DFT results

Crystal  Space group  Case  Functional  DD-RSH-CAM depth of the anion-vacancy donor level below the CBM [eV]  Defect acceptor level above the VBM (DD-RSH-CAM) [eV]  DD-RSH-CAM depth of the defect's deepest level from the nearer band edge [eV]
Cl₂H₁₂Ra₇  P6̄  H-site vacancy  the study of a defect in DD-RSH-CAM (with r2SCAN's lattice and size correction)  1.87  4.65  1.87